First-principles data

Q: What does r²SCAN give for a Ga atom (bonded to 4 O; 3.93 Å from the defect) at an O vacancy holding two H (charge 0; as two H on metals; the missing O was bonded to 1 In, 1 Ga and 1 Zn; nearest metals Ga at 1.9 Å, Zn at 2.3 Å, In at 2.5 Å, Ga at 2.8 Å and Ga at 3.1 Å) in amorphous InGaZnO$_4$ (remark: such values missed their lab check; a learned potential made the glass; includes a lasting rearrangement of the glass)?
A: The NQCC C_Q for Ga-71 is -17.9 MHz and the quadrupolar asymmetry is 0.77.

Task: estimate the r2SCAN+rVV10 result for wurtzite AlN with Sc on 50% of the cation sites, with the dopants filling adjacent basal planes in turn (stress-free, Al24Sc24N48 cell, single domain).
Answer: stiffness matrix element C11 282 GPa, stiffness matrix element C12 120 GPa, stiffness matrix element C13 132 GPa, stiffness matrix element C33 226 GPa and stiffness matrix element C44 67 GPa